Al2H5F (space group C2) by LDA (remark: doubtful: it includes the strain energy of another functional's geometry) -> enthalpy of mixing ΔH_mix from the R-3c end members AlH3 and AlF3 27.62 meV per atom